Within HSE06, a Ta–H defect pair (Ta_Zr–H_i) in monoclinic zirconia (P21/c) (charge -1, spin 1/2, about C1 symmetry, nucleus: O with 2 Zr at 2.02 to 2.11 Å, 1 Ta at 2.09 Å and 1 H at 2.15 Å, 2.09 Å from the atom with the most spin) is found to have an isotropic ¹⁷O hyperfine constant A_iso of 3.38 MHz, an A_dip(¹⁷O) (A∥ = A_iso + 2A_dip) of -3.38 MHz, a ¹⁷O C_Q of -2.00 MHz, a η of 0.62, a net unpaired spin inside the atomic Voronoi polyhedron of 0.036 electrons and a PAW-sphere p spin population of the atom of 0.003 electrons.
A Si–Li defect pair (Si_Hf–Li_i) in m-hafnium oxide (charge 0, spin 1/2, about C1 symmetry, nucleus: O with 1 Si at 1.64 Å and 2 Hf at 2.10 to 2.19 Å, 1.64 Å from the atom with the most spin) was studied in PBEsol on HSE06 geometries (remark: this charge is never the stable one), where its isotropic ¹⁷O hyperfine constant A_iso equals -53.4 MHz, its A_dip(¹⁷O) (A∥ = A_iso + 2A_dip) equals -8.60 MHz, its ¹⁷O C_Q equals -2.87 MHz and its net unpaired spin inside the atomic Voronoi polyhedron equals 0.053 electrons.
A La–O defect pair (La_Al–O_i) in α-alumina (charge +1, spin 1/2, about C1 symmetry, nucleus: O with 4 Al at 1.86 to 2.02 Å, 2.34 Å from the atom with the most spin) was studied in PBEsol on HSE06 geometries, where its isotropic ¹⁷O hyperfine constant A_iso equals -16.1 MHz, its A_dip(¹⁷O) (A∥ = A_iso + 2A_dip) equals -17.9 MHz, its ¹⁷O C_Q equals 1.50 MHz and its net unpaired spin inside the atomic Voronoi polyhedron equals 0.109 electrons.